Relaxed structures from a DFT study of interstitial O near the interface of orthorhombic Hf0.5Zr0.5O2(100) on amorphous SiO2

They can include metastable forms and reference structures, such as a clean host or a free molecule. Learned potentials proposed many of the starting structures, and made any amorphous part.

A periodic cell (Hf25O175Si37Zr25), relaxed in r2SCAN:
262
Lattice="11.3069 0 0 0.0483 11.343 0 0 0 25.8547" pbc="T T T"
O 11.168 10.291 0.018
O 6.734 1.067 0.15
O 2.867 5.999 0.158
O 4.935 7.638 0.204
O 7.253 8.838 0.247
O 9.301 1.892 0.272
O 0.316 6.779 0.302
O 2.433 10.92 0.345
O 4.859 4.093 0.392
Zr 2.409 1.882 0.92
Hf 1.075 4.973 0.922
Zr 9.105 4.121 0.951
Hf 3.524 9.281 1.033
Zr 11.283 8.616 1.163
Zr 4.658 5.83 1.271
Zr 6.849 10.699 1.257
Hf 10.453 0.624 1.433
Hf 5.908 2.77 1.365
Hf 8.231 7.404 1.397
O 4.253 1.558 1.714
O 8.805 10.734 1.725
O 10.911 3.678 1.823
O 6.601 6.2 1.842
O 1.845 8.37 1.83
O 0.925 1.092 2.441
O 7.681 3.316 2.432
O 2.037 3.499 2.368
O 5.329 10.078 2.383
O 9.922 7.926 2.549
O 8.902 5.608 2.583
O 4.177 7.938 2.647
O 3.246 5.65 2.675
O 11.054 10.241 2.681
O 6.457 1.012 2.75
O 0.717 6.115 2.937
O 2.966 10.514 2.933
O 5.282 4.065 2.977
O 7.493 8.679 2.961
O 9.783 1.62 3.108
Zr 4.501 0.375 3.482
Zr 0.3 2.853 3.609
Zr 7.069 5.122 3.65
Zr 2.431 7.379 3.604
Zr 9.29 9.698 3.722
O 2.725 1.553 3.914
Hf 7.934 1.808 4.032
Hf 3.441 4.195 4.02
Hf 10.329 6.298 4.011
Hf 5.666 8.586 3.962
Hf 1.256 10.91 3.994
O 10.372 4.238 4.516
O 5.832 6.543 4.463
O 1.242 8.814 4.495
O 8.107 11.091 4.518
O 3.886 2.113 4.633
O 5.063 10.366 5.012
O 0.426 1.307 5.08
O 7.299 3.579 5.056
O 2.753 5.851 5.129
O 9.584 8.1 5.056
O 1.755 3.543 5.225
O 8.489 5.835 5.218
O 3.96 8.1 5.265
O 10.733 10.391 5.271
O 6.289 1.316 5.418
O 4.716 4.3 5.713
O 0.193 6.527 5.724
O 6.962 8.81 5.674
O 2.471 11.07 5.737
O 9.153 2.03 5.771
Zr 2.284 1.778 6.306
Zr 9.119 4.086 6.296
Zr 4.594 6.368 6.301
Zr 0.088 8.641 6.278
Zr 6.869 10.895 6.299
Hf 10.361 0.653 6.62
Hf 8.14 7.434 6.593
Hf 3.671 9.681 6.626
Hf 5.873 2.893 6.685
Hf 1.373 5.141 6.668
O 6.449 6.248 7.112
O 1.943 8.557 7.13
O 4.129 1.76 7.224
O 10.968 3.973 7.161
O 8.689 10.843 7.18
O 0.844 1.139 7.62
O 9.905 7.968 7.65
O 7.634 3.448 7.731
O 3.156 5.668 7.7
O 5.415 10.248 7.668
O 8.797 5.701 7.848
O 11.049 10.233 7.835
O 4.294 7.992 7.874
O 6.528 1.177 8.03
O 1.998 3.404 7.952
O 0.763 6.267 8.349
O 7.526 8.578 8.33
O 9.775 1.768 8.436
O 5.248 3.98 8.438
O 3.072 10.819 8.387
Zr 6.957 5.239 8.927
Zr 2.517 7.444 8.893
Zr 9.23 9.754 8.9
Zr 4.75 0.657 8.989
Zr 0.184 2.905 8.974
Hf 10.22 6.442 9.19
Hf 1.227 10.838 9.162
Hf 5.717 8.724 9.305
Hf 7.94 1.947 9.373
Hf 3.433 4.052 9.362
O 5.707 6.629 9.692
O 1.212 8.777 9.653
O 10.311 4.376 9.828
O 3.538 1.989 10.015
O 8.302 11.296 9.989
O 0.638 1.228 10.126
O 9.617 8.175 10.245
O 2.736 5.838 10.27
O 5.161 10.476 10.281
O 7.307 3.724 10.429
O 8.42 6.001 10.413
O 10.725 10.398 10.379
O 1.603 3.563 10.647
O 3.899 8.221 10.552
O 6.199 1.474 10.668
O 7.038 8.971 10.95
O 11.321 6.566 11.028
O 4.668 4.316 11.069
O 2.265 10.85 11.136
O 9.175 2.229 11.166
Zr 2.184 1.569 11.539
Zr 9.049 4.304 11.514
Zr 4.465 6.422 11.465
Zr 0.153 8.687 11.464
Hf 10.006 0.432 11.684
Zr 6.756 10.982 11.71
Hf 8.253 7.584 11.849
Hf 1.242 5.287 11.871
Hf 5.912 3.063 12.135
O 6.4 6.407 12.168
O 1.851 8.244 12.299
Hf 3.375 9.53 12.32
O 10.874 4.016 12.531
O 0.275 1.501 12.631
O 8.483 11.131 12.619
O 3.018 5.826 12.857
O 9.904 8.21 12.898
O 3.485 0.998 12.983
O 8.791 5.837 13.014
O 10.995 10.355 12.962
O 5.186 10.403 13.117
O 6.1 1.288 13.175
O 7.457 3.837 13.249
O 4.628 7.774 13.195
O 1.899 3.294 13.287
Si 0.284 2.893 13.43
O 7.304 8.325 13.54
O 4.537 3.436 13.6
Si 6.121 7.275 13.582
Si 4.805 0.518 13.809
O 0.804 5.876 13.794
Si 10.35 9.306 14.035
Si 7.82 5.182 14.164
O 2.716 9.883 14.182
Si 2.283 6.14 14.345
Si 3.165 3.523 14.406
O 6.499 6.059 14.632
O 0.319 8.735 14.832
O 11.038 2.703 14.886
O 9.215 9.623 15.143
O 2.889 4.899 15.2
O 2.552 7.461 15.209
Si 1.89 8.946 15.189
O 4.759 0.675 15.435
O 2.853 2.355 15.49
O 8.698 4.99 15.501
O 0.362 0.288 15.971
Si 11.063 1.762 16.2
Si 4.094 1.836 16.385
O 5.045 3.161 16.549
O 9.527 7.36 16.45
O 9.509 1.566 16.598
Si 9.222 8.95 16.635
Si 9.419 5.774 16.735
O 1.804 9.56 16.706
O 10.812 5.008 17.056
Si 0.559 10.495 17.147
O 0.545 2.62 17.321
O 7.494 3.075 17.31
O 7.796 9.149 17.432
O 10.464 9.682 17.402
Si 6.038 3.583 17.755
O 3.667 1.397 17.89
Si 8.691 2.163 17.852
Si 11.082 3.801 18.121
O 8.642 5.577 18.123
O 6.1 5.158 18.156
O 0.867 11.332 18.5
O 8.061 0.933 18.675
O 9.728 3.088 18.7
Si 7.077 8.914 18.898
Si 7.341 5.81 19.014
O 5.57 2.742 19.054
O 5.461 9.058 19.178
O 0.664 4.316 19.339
O 7.312 7.381 19.308
Si 4.256 1.848 19.352
O 1.254 6.901 19.68
O 7.787 9.955 19.912
Si 8.437 0.062 19.978
Si 0.31 10.952 19.97
O 4.715 0.534 20.146
O 0.546 9.375 20.083
O 10.062 11.253 20.084
O 3.295 2.667 20.386
O 7.481 5.056 20.43
Si 1.151 5.435 20.364
O 3.077 8.719 20.399
Si 1.541 8.231 20.569
Si 4.684 8.786 20.601
O 2.625 5.111 20.91
O 0.987 0.452 21.12
O 5.076 4.387 21.18
O 7.968 0.885 21.262
O 5.189 7.434 21.342
Si 3.569 3.922 21.412
Si 4.682 0.152 21.725
Si 6.576 4.617 21.693
O 0.172 5.514 21.656
O 5.054 9.925 21.698
O 1.076 7.927 22.097
O 7.19 3.249 22.266
O 3.252 0.415 22.368
Si 7.224 1.654 22.433
Si 1.681 0.664 22.546
O 5.74 1.035 22.569
O 6.496 5.765 22.837
Si 0.446 6.609 22.826
Si 5.458 7.013 22.887
O 3.383 3.683 23.009
O 1.389 2.152 23.116
O 4.079 6.662 23.641
O 10.39 6.769 23.672
O 6.164 8.215 23.739
O 1.2 10.943 23.658
O 8.092 1.404 23.781
O 1.603 6.181 23.856
Si 2.499 2.866 24.099
Si 2.816 6.926 24.654
O 3.29 1.744 24.937
O 2.638 8.46 25.131
Si 5.872 8.675 25.244
Si 1.123 11.118 25.248
Si 7.924 1.914 25.278
Si 10.174 6.443 25.261
O 1.854 3.602 25.443
O 10.664 4.789 25.511
O 7.423 3.411 25.645
O 5.197 10.099 25.624
O 0.587 1.247 25.777
O 8.63 5.903 25.816
O 9.671 7.998 25.844

A periodic cell (Hf25O175Si37Zr25), relaxed in r2SCAN:
262
Lattice="11.3069 0 0 0.0483 11.343 0 0 0 25.8547" pbc="T T T"
O 9.708 7.975 0.015
O 2.912 5.994 0.121
O 5.014 7.579 0.104
O 11.211 10.252 0.067
O 6.743 1.039 0.189
O 7.314 8.836 0.21
O 9.325 1.87 0.294
O 0.392 6.8 0.275
O 2.494 10.862 0.314
O 4.87 4.099 0.403
Hf 3.571 9.167 0.834
Zr 2.438 1.856 0.968
Zr 9.128 4.124 0.961
Hf 1.114 4.994 0.972
Zr 11.278 8.582 1.225
Zr 4.66 5.839 1.302
Zr 6.837 10.649 1.3
Hf 5.925 2.789 1.362
Hf 8.229 7.383 1.394
Hf 10.485 0.605 1.458
O 4.26 1.591 1.818
O 10.939 3.671 1.822
O 6.622 6.165 1.827
O 1.892 8.455 1.79
O 8.801 10.754 1.752
O 7.7 3.348 2.44
O 2.041 3.416 2.447
O 0.965 1.06 2.502
O 4.258 7.87 2.502
O 5.305 10.182 2.464
O 3.166 5.626 2.643
O 8.919 5.622 2.583
O 9.866 7.943 2.574
O 11.02 10.234 2.707
O 6.536 1.082 2.751
O 0.679 6.149 2.885
O 7.434 8.722 2.912
O 5.272 4.06 2.996
O 2.991 10.824 2.951
O 9.805 1.627 3.117
Zr 0.267 2.855 3.631
Zr 2.448 7.423 3.567
Zr 4.753 0.634 3.691
Zr 7.068 5.141 3.66
Zr 9.24 9.704 3.743
Hf 5.59 8.641 3.941
O 2.974 9.687 3.866
Hf 7.992 1.857 4.038
Hf 3.408 4.124 4.02
Hf 10.326 6.34 4.025
Hf 1.185 10.825 4.065
O 5.822 6.556 4.438
O 0.915 8.559 4.448
O 3.511 2.021 4.472
O 10.32 4.242 4.499
O 8.085 11.133 4.531
O 0.482 1.296 5.061
O 7.29 3.583 5.073
O 2.71 5.862 5.113
O 9.5 8.113 5.08
O 5.078 10.414 5.074
O 1.67 3.577 5.231
O 8.46 5.848 5.213
O 6.175 1.334 5.321
O 3.968 8.066 5.266
O 10.708 10.396 5.294
O 4.667 4.278 5.714
O 6.934 8.841 5.654
O 9.161 2.037 5.783
O 0.057 6.446 5.804
O 2.395 11.143 5.813
Zr 2.297 1.832 6.308
Zr 9.115 4.123 6.305
Zr 4.563 6.354 6.285
Zr 11.336 8.593 6.309
Zr 6.849 10.909 6.311
Hf 10.365 0.657 6.643
Hf 8.087 7.449 6.586
Hf 3.636 9.713 6.588
Hf 5.853 2.914 6.679
Hf 1.353 5.146 6.669
O 6.418 6.238 7.103
O 1.92 8.558 7.076
O 4.136 1.76 7.192
O 10.948 3.96 7.179
O 8.68 10.846 7.176
O 0.816 1.164 7.643
O 7.621 3.456 7.732
O 3.141 5.677 7.704
O 9.849 7.971 7.665
O 5.389 10.261 7.67
O 8.771 5.708 7.848
O 11.027 10.236 7.846
O 4.265 8.015 7.86
O 6.523 1.183 7.978
O 1.988 3.419 7.953
O 7.486 8.595 8.318
O 9.755 1.761 8.45
O 5.229 3.975 8.428
O 0.746 6.296 8.356
O 3.057 10.817 8.39
Zr 6.938 5.246 8.926
Zr 2.502 7.461 8.879
Zr 9.201 9.764 8.903
Zr 4.735 0.66 8.974
Zr 0.17 2.904 8.978
Hf 10.199 6.446 9.192
Hf 1.208 10.858 9.156
Hf 5.682 8.736 9.294
Hf 7.921 1.956 9.364
Hf 3.414 4.07 9.364
O 1.198 8.794 9.639
O 5.681 6.635 9.681
O 10.295 4.383 9.831
O 3.51 1.99 9.994
O 8.256 11.3 9.97
O 0.61 1.236 10.148
O 9.6 8.181 10.244
O 2.718 5.857 10.268
O 5.141 10.489 10.278
O 7.291 3.732 10.428
O 8.4 6.009 10.411
O 10.699 10.408 10.377
O 3.884 8.234 10.549
O 6.174 1.486 10.642
O 1.594 3.574 10.649
O 7.019 8.976 10.943
O 11.303 6.575 11.03
O 4.652 4.323 11.063
O 2.247 10.861 11.136
O 9.154 2.233 11.162
Zr 2.174 1.579 11.538
Zr 9.036 4.309 11.512
Zr 4.449 6.435 11.461
Zr 0.141 8.697 11.454
Hf 10.009 0.446 11.687
Zr 6.748 10.989 11.693
Hf 8.239 7.595 11.846
Hf 1.226 5.299 11.872
Hf 5.9 3.072 12.126
O 6.386 6.414 12.162
O 1.839 8.252 12.29
Hf 3.363 9.541 12.311
O 10.861 4.021 12.537
O 0.269 1.509 12.643
O 8.478 11.132 12.601
O 3.007 5.83 12.854
O 9.897 8.22 12.893
O 3.478 1.005 12.978
O 8.779 5.845 13.007
O 10.996 10.363 12.96
O 5.178 10.408 13.106
O 6.092 1.294 13.158
O 7.446 3.844 13.243
O 4.616 7.78 13.192
O 1.889 3.3 13.295
Si 0.274 2.902 13.44
O 7.293 8.33 13.539
O 4.53 3.442 13.594
Si 6.109 7.28 13.578
Si 4.801 0.521 13.799
O 0.797 5.881 13.799
Si 10.352 9.312 14.029
Si 7.811 5.188 14.157
O 2.712 9.889 14.176
Si 2.279 6.143 14.344
Si 3.16 3.527 14.407
O 6.491 6.064 14.628
O 0.32 8.739 14.828
O 11.022 2.7 14.894
O 9.223 9.631 15.143
O 2.887 4.904 15.2
O 2.553 7.465 15.205
Si 1.891 8.949 15.184
O 4.757 0.674 15.426
O 2.857 2.36 15.494
O 8.698 4.99 15.488
O 0.37 0.288 15.98
Si 11.065 1.758 16.208
Si 4.097 1.832 16.383
O 9.546 7.359 16.432
O 5.06 3.148 16.544
O 9.518 1.554 16.629
Si 9.24 8.947 16.627
Si 9.43 5.773 16.715
O 1.813 9.558 16.704
O 10.822 5.006 17.04
Si 0.571 10.493 17.154
O 0.557 2.618 17.319
O 7.505 3.068 17.332
O 7.813 9.137 17.422
O 10.477 9.678 17.405
Si 6.043 3.576 17.755
O 3.671 1.399 17.893
Si 8.707 2.166 17.881
Si 11.101 3.808 18.112
O 6.101 5.156 18.135
O 8.649 5.58 18.1
O 0.892 11.321 18.511
O 8.077 0.95 18.724
O 9.75 3.103 18.71
Si 7.103 8.903 18.89
Si 7.348 5.799 18.991
O 5.563 2.747 19.058
O 5.49 9.07 19.165
O 0.705 4.327 19.313
O 7.32 7.368 19.302
Si 4.255 1.846 19.359
O 1.312 6.902 19.678
O 7.831 9.931 19.903
Si 8.466 0.043 19.999
Si 0.34 10.948 19.985
O 0.575 9.371 20.104
O 10.092 11.251 20.092
O 4.71 0.528 20.152
O 3.301 2.655 20.409
O 7.49 5.013 20.389
Si 1.183 5.433 20.355
O 3.112 8.731 20.405
Si 1.581 8.229 20.576
Si 4.721 8.79 20.589
O 2.638 5.093 20.941
O 1.01 0.449 21.142
O 5.095 4.358 21.214
O 7.991 0.815 21.311
O 5.232 7.425 21.302
Si 3.583 3.903 21.444
O 0.17 5.521 21.622
Si 4.696 0.144 21.73
Si 6.614 4.581 21.672
O 5.097 9.921 21.694
O 1.123 7.91 22.104
O 7.242 3.218 22.243
O 3.269 0.374 22.397
Si 7.246 1.627 22.452
Si 1.7 0.643 22.575
O 5.745 1.042 22.571
O 6.574 5.753 22.792
Si 0.474 6.588 22.81
Si 5.522 6.985 22.837
O 3.399 3.66 23.042
O 1.421 2.123 23.172
O 4.142 6.593 23.572
O 10.435 6.763 23.678
O 6.225 8.199 23.676
O 1.202 10.918 23.679
O 8.092 1.38 23.812
O 1.646 6.107 23.803
Si 2.532 2.847 24.151
Si 2.875 6.84 24.573
O 3.337 1.734 24.987
O 2.722 8.399 25.006
Si 5.959 8.642 25.187
Si 7.937 1.879 25.315
Si 10.223 6.441 25.269
Si 1.151 11.084 25.271
O 1.889 3.58 25.504
O 10.714 4.805 25.545
O 5.248 10.049 25.6
O 7.445 3.386 25.661
O 0.626 1.207 25.817
O 8.662 5.894 25.802

A periodic cell (Hf25O175Si37Zr25, charge +2), relaxed in r2SCAN:
262
Lattice="11.3069 0 0 0.0483 11.343 0 0 0 25.8547" pbc="T T T"
O 2.882 5.976 0.111
O 4.977 7.569 0.129
O 11.197 10.279 0.07
O 6.726 1.027 0.165
O 7.277 8.833 0.207
O 9.306 1.876 0.282
O 0.325 6.776 0.278
O 2.503 10.867 0.268
O 4.831 4.048 0.392
Hf 3.523 9.077 0.786
Zr 9.108 4.118 0.939
Hf 1.077 4.984 0.919
Zr 2.45 1.884 0.996
Zr 11.229 8.585 1.192
Zr 4.652 5.781 1.256
Zr 6.797 10.651 1.288
Hf 10.449 0.618 1.443
Hf 5.951 2.772 1.354
Hf 8.209 7.377 1.373
O 1.836 8.277 1.727
O 8.762 10.768 1.726
O 4.273 1.582 1.84
O 10.926 3.698 1.817
O 6.586 6.174 1.818
O 2.051 3.435 2.439
O 7.717 3.374 2.435
O 0.945 1.089 2.501
O 2.565 10.295 2.511
O 5.29 10.268 2.54
O 8.891 5.631 2.572
O 9.854 7.932 2.556
O 4.16 8.001 2.579
O 6.608 1.127 2.724
O 3.234 5.623 2.654
O 10.948 10.239 2.706
O 0.693 6.129 2.922
O 7.413 8.732 2.885
O 5.298 4.033 2.993
O 9.824 1.643 3.119
O 3.018 11.141 3.412
Zr 0.278 2.909 3.623
Zr 2.422 7.351 3.591
Zr 7.056 5.155 3.66
Zr 9.17 9.702 3.725
Zr 4.905 0.706 3.758
Hf 8.036 1.895 4.046
Hf 3.448 4.123 4.038
Hf 10.296 6.325 4.015
Hf 5.603 8.672 3.966
Hf 1.01 10.939 4.096
O 5.816 6.599 4.434
O 3.561 2.04 4.514
O 10.32 4.259 4.508
O 1.224 8.832 4.458
O 8.07 11.157 4.527
O 0.448 1.364 5.088
O 7.306 3.612 5.073
O 2.755 5.866 5.108
O 9.566 8.127 5.05
O 5.04 10.433 5.099
O 1.699 3.59 5.227
O 8.475 5.873 5.216
O 3.927 8.154 5.225
O 6.219 1.362 5.34
O 10.675 10.429 5.303
O 6.978 8.876 5.635
O 4.706 4.316 5.713
O 0.182 6.55 5.71
O 9.161 2.058 5.799
O 2.368 11.086 5.773
Zr 2.318 1.845 6.322
Zr 9.111 4.14 6.331
Zr 4.576 6.41 6.282
Zr 0.073 8.642 6.296
Zr 6.87 10.927 6.347
Hf 8.117 7.468 6.597
Hf 3.642 9.729 6.649
Hf 10.357 0.697 6.692
Hf 5.864 2.949 6.704
Hf 1.373 5.173 6.669
O 6.431 6.27 7.095
O 1.927 8.571 7.116
O 4.152 1.769 7.195
O 10.961 4.01 7.169
O 8.688 10.874 7.192
O 0.843 1.169 7.641
O 9.893 7.987 7.641
O 7.633 3.48 7.74
O 3.157 5.701 7.689
O 5.417 10.273 7.699
O 8.782 5.737 7.848
O 4.284 8.028 7.848
O 11.038 10.252 7.848
O 2.008 3.433 7.94
O 6.537 1.205 7.986
O 0.758 6.3 8.341
O 7.51 8.607 8.311
O 9.773 1.794 8.448
O 5.242 3.992 8.43
O 3.067 10.85 8.384
Zr 6.951 5.268 8.94
Zr 2.515 7.466 8.896
Zr 9.22 9.77 8.921
Zr 4.764 0.681 9.005
Zr 0.197 2.934 8.987
Hf 10.221 6.455 9.2
Hf 1.217 10.87 9.174
Hf 5.702 8.748 9.313
Hf 7.935 1.972 9.388
Hf 3.43 4.078 9.379
O 1.21 8.802 9.648
O 5.694 6.654 9.678
O 10.309 4.396 9.831
O 3.527 2.006 9.999
O 8.28 11.314 9.973
O 0.618 1.257 10.142
O 9.618 8.189 10.24
O 2.729 5.863 10.267
O 5.135 10.498 10.303
O 7.302 3.747 10.426
O 8.418 6.018 10.412
O 10.716 10.418 10.385
O 3.897 8.245 10.537
O 6.189 1.492 10.644
O 1.608 3.585 10.64
O 7.043 8.992 10.932
O 11.326 6.587 11.029
O 4.668 4.34 11.061
O 2.249 10.874 11.123
O 9.162 2.242 11.169
Zr 2.183 1.587 11.55
Zr 9.043 4.32 11.527
Zr 4.455 6.447 11.47
Zr 0.155 8.709 11.469
Hf 10.023 0.456 11.699
Zr 6.763 11 11.716
Hf 8.256 7.599 11.849
Hf 1.237 5.302 11.882
Hf 5.905 3.084 12.145
O 6.394 6.435 12.158
O 1.877 8.265 12.274
Hf 3.396 9.575 12.308
O 10.874 4.027 12.536
O 0.283 1.514 12.637
O 8.49 11.143 12.612
O 3.02 5.836 12.858
O 9.906 8.225 12.889
O 3.493 0.974 12.966
O 8.785 5.857 13.011
O 11.001 10.361 12.964
O 5.209 10.408 13.126
O 6.1 1.301 13.159
O 7.449 3.862 13.24
O 4.625 7.802 13.181
O 1.896 3.303 13.291
Si 0.279 2.904 13.445
O 7.297 8.36 13.522
O 4.524 3.435 13.588
Si 6.116 7.3 13.577
Si 4.817 0.524 13.815
O 0.811 5.898 13.798
Si 10.358 9.309 14.042
Si 7.819 5.201 14.17
O 2.707 9.886 14.157
Si 3.162 3.521 14.418
Si 2.295 6.145 14.354
O 6.503 6.092 14.626
O 0.337 8.724 14.81
O 11.017 2.69 14.888
O 9.227 9.617 15.148
O 2.891 4.9 15.204
O 2.579 7.47 15.201
Si 1.901 8.945 15.187
O 4.761 0.675 15.433
O 2.854 2.345 15.486
O 8.699 4.985 15.493
O 0.358 0.271 15.971
Si 11.051 1.742 16.202
Si 4.09 1.829 16.395
O 9.553 7.346 16.425
O 5.042 3.151 16.549
O 9.501 1.545 16.607
Si 9.241 8.931 16.638
Si 9.434 5.764 16.727
O 1.823 9.561 16.695
O 10.822 4.989 17.04
Si 0.572 10.485 17.151
O 0.55 2.596 17.311
O 7.491 3.059 17.322
O 7.815 9.117 17.428
O 10.486 9.658 17.403
Si 6.034 3.571 17.76
O 3.659 1.388 17.896
Si 8.692 2.153 17.865
Si 11.095 3.784 18.107
O 6.099 5.15 18.143
O 8.65 5.575 18.108
O 0.895 11.301 18.511
O 8.066 0.928 18.698
O 9.739 3.084 18.696
Si 7.099 8.889 18.895
Si 7.346 5.791 18.999
O 5.553 2.737 19.061
O 5.483 9.056 19.161
O 0.706 4.295 19.306
O 7.316 7.357 19.319
Si 4.247 1.835 19.36
O 1.293 6.883 19.666
O 7.819 9.924 19.906
Si 8.455 0.036 19.982
Si 0.325 10.929 19.977
O 0.551 9.353 20.124
O 10.083 11.249 20.084
O 4.696 0.518 20.158
Si 1.162 5.413 20.339
O 3.29 2.645 20.411
O 7.487 4.999 20.396
O 3.094 8.718 20.384
Si 1.569 8.208 20.563
Si 4.702 8.775 20.573
O 2.607 5.082 20.962
O 1.007 0.437 21.129
O 5.077 4.367 21.209
O 7.981 0.828 21.284
O 5.198 7.406 21.297
Si 3.571 3.898 21.431
O 0.132 5.501 21.597
Si 4.69 0.123 21.73
Si 6.6 4.573 21.669
O 5.071 9.897 21.692
O 1.138 7.87 22.102
O 7.205 3.209 22.262
O 3.267 0.365 22.418
Si 7.233 1.615 22.433
Si 1.696 0.623 22.553
O 5.744 1.005 22.581
O 6.554 5.743 22.798
Si 0.445 6.561 22.78
Si 5.491 6.964 22.822
O 3.398 3.64 23.039
O 1.412 2.091 23.188
O 4.116 6.56 23.574
O 10.407 6.761 23.652
O 6.175 8.181 23.683
O 1.183 10.908 23.67
O 8.095 1.369 23.793
O 1.59 6.048 23.805
Si 2.527 2.83 24.131
Si 2.829 6.792 24.537
O 3.345 1.726 25.002
O 2.655 8.353 24.972
Si 10.184 6.43 25.23
Si 5.925 8.627 25.187
Si 1.118 11.109 25.249
Si 7.921 1.868 25.285
O 1.891 3.563 25.495
O 10.686 4.783 25.5
O 5.194 10.02 25.631
O 7.424 3.374 25.656
O 0.631 1.224 25.835
O 8.638 5.887 25.79
O 9.674 7.979 25.839
